Calculations on magnesium silver arsenide (MgAg4As2) (R-3m, #166) with LAK yield a density of states N(E) averaged over approximately EF ± 0.2 eV of 0.074 states/eV per atom.